First-principles data

Crystal, Symmetry, Functional, Average Bader charge of Sb [e], Average Bader charge of O [e], Average Bader charge of F [e]
Sb2OF8, C2/m, r2SCAN+rVV10, 3.36, -1.27, -0.68